Computed values

an extra O atom in amorphous W2N, mean over cells, most stable site half filled in equilibrium with ideal triplet O2 gas / DFT (r2SCAN) (remark: not checked against measurements; a site's energy may be too low, if the glass itself settled; a cell of the glass isn't fully settled; a most stable site has a host atom moved to another place, and a lower one may have been missed; the glass itself settled at a site, which makes this unsure; a learned potential made the glass) / log₁₀ P (gas pressure P in bar) at 25 °C -107.2 / log₁₀ P (gas pressure P in bar) at 100 °C -83.8 / log₁₀ P (gas pressure P in bar) at 400 °C -42.4
added oxygen atom in amorphous W50Si20N30, mean over cells, most stable site half filled in equilibrium with ideal triplet O2 gas / PBEsol on rescaled r2SCAN geometries (remark: not checked against measurements; a learned potential made the glass) / log₁₀ P (gas pressure P in bar) at 25 °C -97.5 / log₁₀ P (gas pressure P in bar) at 100 °C -75.9 / log₁₀ P (gas pressure P in bar) at 400 °C -37.8
added argon atom in amorphous TiN, mean over cells, most stable site half filled in equilibrium with ideal Ar gas / DFT (r2SCAN) (remark: not checked against measurements; the glass itself settled at a site, which makes this unsure; a most stable site has a host atom moved to another place, and a lower one may have been missed; a site's energy may be too low, if the glass itself settled; a learned potential made the glass) / log₁₀ P (gas pressure P in bar) at 25 °C 48.3 / log₁₀ P (gas pressure P in bar) at 100 °C 39.9 / log₁₀ P (gas pressure P in bar) at 400 °C 25.1
added chlorine atom in amorphous Ta4N5, mean over cells, most stable site half filled in equilibrium with ideal Cl2 gas / PBEsol on rescaled r2SCAN geometries (remark: not checked against measurements; a most stable site has a host atom moved to another place, and a lower one may have been missed; a cell of the glass isn't fully settled; a learned potential made the glass) / log₁₀ P (gas pressure P in bar) at 25 °C -34.0 / log₁₀ P (gas pressure P in bar) at 100 °C -25.3 / log₁₀ P (gas pressure P in bar) at 400 °C -10.0
added oxygen atom in amorphous TiN, mean over cells, most stable site half filled in equilibrium with ideal triplet O2 gas / PBEsol on rescaled r2SCAN geometries (remark: not checked against measurements; the glass itself settled at a site, which makes this unsure; a most stable site has a host atom moved to another place, and a lower one may have been missed; a learned potential made the glass) / log₁₀ P (gas pressure P in bar) at 25 °C -155.7 / log₁₀ P (gas pressure P in bar) at 100 °C -122.6 / log₁₀ P (gas pressure P in bar) at 400 °C -63.9